Calculated properties

HSE06 hybrid DFT gives ScGaAl2N4 (Pm) a computed minimum direct band gap of 4.364 eV.

GW (G0W0@r²SCAN) gives ZrSn3O8 (Pmmm) a computed minimum direct band gap of 3.466 eV.

vdW-DF gives KNaAu2Te2 (Amm2) (on the lattice of KNaAu2Se2) a computed minimum direct band gap of 1.599 eV.

PBE0-1/3 gives aluminium monoxycarbide (P-4m2) a computed minimum direct band gap of 3.666 eV.

r2SCAN meta-GGA gives Cd3Be3Se4Te2 (P3m1) a computed minimum direct band gap of 0.854 eV.

DFT (PBEsol) predicts that AcSBr (P4/nmm) (-2.4% uniaxial strain along [001]) has a computed minimum direct band gap of 3.255 eV.

DFT (PBEsol) gives Mn2SnS4 (Cmmm) (remark: doubtful: the gap is so narrow that the bands may be crossed or inverted) a computed minimum direct band gap of 0.560 eV.

DFT (PBEsol) gives SrZrBi2O8 (C2/m) (remark: doubtful: it relaxed to a cell whose proportions differ from the given one's by over 8%) a computed minimum direct band gap of 0.089 eV.

DD-PBE0 predicts that ZrGeO4 (Cmmm) (+3% biaxial strain in the (001) plane) has a computed minimum direct band gap of 3.434 eV.

evGW0@PBEsol predicts that Rb2NaIrO6 (Fm-3m) has a computed minimum direct band gap of 1.880 eV and a median optical transition energy of 3.472 eV.

HSE06 hybrid DFT predicts that Sn2ZrF8 (C2/m) ((001) biaxial strain, ε_∥ = +2.4%, ε_⊥ = 0) has a computed minimum direct band gap of 5.322 eV.

HSE12s predicts that wurtzite magnesium telluride has a computed minimum direct band gap of 3.342 eV. When it is measured, the band gap is 3.49 eV (β, wurtzite, direct).

DD-r²SCANH predicts that aluminium arsenate (I-4) (biaxial ε_∥ = +3%, (001) plane) has a computed minimum direct band gap of 9.377 eV.

evGW@r²SCAN gives Bi3SbO2Te4 (Cm) (lattice parameters set to Bi3SbO2Se4 values) a computed minimum direct band gap of 0.789 eV.

r²SCAN+D3(BJ)-ATM predicts that CsBi2F7 (Cmmm) (at 7.5 GPa) has a computed minimum direct band gap of 4.285 eV.

r2SCAN meta-GGA gives Cs2Al2N2S (C2/m) a computed minimum direct band gap of 1.894 eV.